First-principles data

chi-Co3W, Mn-for-W substitution, 1-in-6 replacement / SOGGA11 / DOS near E_F (about ±0.4 eV) 1.093 states/eV per atom / spin polarization near E_F 11.27 % / net spin magnetic moment per cell 2.713 μB / maximum site-projected spin moment 1.315 μB
CuNi3Co3 (P6_3/m), neutral antisite Ni on the Cu sublattice, 28-site supercell / DFT-LDA / DOS near E_F (about ±0.4 eV) 1.228 states/eV per atom / spin polarization near E_F -64.14 % / net spin magnetic moment per cell 26.81 μB / maximum site-projected spin moment 1.584 μB
ZnCu4Sr2Si3 (C222) / DFT (r2SCAN) / DOS near E_F (about ±0.4 eV) 0.378 states/eV per atom
V3Te (Pm-3n), I-for-Te substitution, 1-in-8 replacement / optB88-vdW / DOS near E_F (about ±0.4 eV) 0.695 states/eV per atom
PdY2Ca (P4/mmm) / DFT (PBEsol) / DOS near E_F (about ±0.4 eV) 1.165 states/eV per atom
Sn2TaZrS8 (P2/m), Sb-for-Sn substitution (site 2 of 2), 1-in-4 replacement / optB88-vdW / DOS near E_F (about ±0.4 eV) 0.331 states/eV per atom
In7As2Sb5 (C2/m), neutral Sb vacancy (site 2 of 3), 42-site supercell / hybrid DFT (HSE06) / DOS near E_F (about ±0.4 eV) 0.434 states/eV per atom
Ti4GeN3 (P6_3/mmc), Sn-for-Ge substitution, dopant: Sn, 16.7% / hybrid DFT (HSE06) / DOS near E_F (about ±0.4 eV) 0.362 states/eV per atom
NiPt2Ta (F222) / DFT (PBEsol) / DOS near E_F (about ±0.4 eV) 0.473 states/eV per atom
CuPt7 (Fm-3m), Ni-for-Pt substitution (next to 12 Pt), 1-in-28 replacement / hybrid DFT (HSE06) / DOS near E_F (about ±0.4 eV) 0.836 states/eV per atom
Cu5Sc (F-43m), Ta-for-Sc substitution, 1-in-4 replacement / DFT (r2SCAN) / DOS near E_F (about ±0.4 eV) 0.481 states/eV per atom
NiCuTl2F6 (P4/mmm) / DFT (PBEsol) (remark: not the ground state; doubtful) / DOS near E_F (about ±0.4 eV) 0.383 states/eV per atom / spin polarization near E_F -16.38 % / maximum site-projected spin moment 1.583 μB
TaWSe3Te (P-6m2), neutral Se vacancy (site 3 of 3), 36-atom cell / r²SCAN+rVV10 / DOS near E_F (about ±0.4 eV) 0.431 states/eV per atom
MoSi2-type AlCr2, Ni-for-Al substitution, dopant: Ni, 20% / hybrid DFT (HSE06) / DOS near E_F (about ±0.4 eV) 0.481 states/eV per atom
IrO2 (P4_2/mnm), Er-for-Ir substitution, 1-in-8 replacement / r²SCAN+SOC / DOS near E_F (about ±0.4 eV) 0.473 states/eV per atom / net spin magnetic moment per cell 2.979 μB / maximum site-projected spin moment 2.856 μB / largest magnitude of the atomic orbital moment μ_L 0.963 μB
Sc6ZnIn (P4/mmm), neutral In vacancy, 32-atom cell / r²SCAN+SOC / DOS near E_F (about ±0.4 eV) 1.405 states/eV per atom